elementary step CCHCHCHC* → CCHCHCC* + H* over Al/Co-terminated CoAl(110) with 13.2 Al adatoms per nm², cell cross-section 0.91 nm^2
functional: harmonic transition-state theory on rev-vdW-DF2
remark: this method missed its lab check on clean surfaces' barriers; the surface itself rearranges
base-10 logarithm of the forward reaction rate constant in s⁻¹ at 200 °C: 0.3
base-10 logarithm of the forward reaction rate constant in s⁻¹ at 300 °C: 2.5
base-10 logarithm of the forward reaction rate constant in s⁻¹ at 400 °C: 4.2
common logarithm of the rate constant of the back reaction in s⁻¹ per site, at 300 °C and unit coverages: 3.9